Computed values

* WTeSe in C2/m, #12: r2SCAN+rVV10 interband ε2 (0.5 eV) 8.4, interband ε2 (0.75 eV) 16, interband ε2 (1 eV) 10, interband ε2 (1.25 eV) 7.8, interband ε2 (1.5 eV) 6.0, interband ε2 (2 eV) 7.1
* HfTa₃B₄ in Pmm2, #25: r²SCAN interband ε2 (3 eV) 14, interband ε2 (5 eV) 12
* Ti2Cu3 in P4/nmm: r²SCAN interband ε2 (0.5 eV) 30, interband ε2 (0.75 eV) 25, interband ε2 (1 eV) 31, interband ε2 (1.25 eV) 28, interband ε2 (1.5 eV) 33, interband ε2 (2 eV) 24
* Hf₂WAu in P4/mmm, #123: r²SCAN interband ε2 (3 eV) 16, interband ε2 (5 eV) 11
* Ca₄ZnGa in P4/mmm, #123: r²SCAN interband ε2 (3 eV) 3.0, interband ε2 (5 eV) 3.6
* LaOsGeSi in P21/m: r²SCAN interband ε2 (3 eV) 13, interband ε2 (5 eV) 11
* Y₂Ni₃PdGe₄ in P4̄m2, #115: r²SCAN interband ε2 (0.5 eV) 43, interband ε2 (0.75 eV) 33, interband ε2 (1 eV) 26, interband ε2 (1.25 eV) 23, interband ε2 (1.5 eV) 19, interband ε2 (2 eV) 12
* Rh₅Ga₄Sn in P4/mmm, #123: r²SCAN interband ε2 (3 eV) 12, interband ε2 (5 eV) 5.4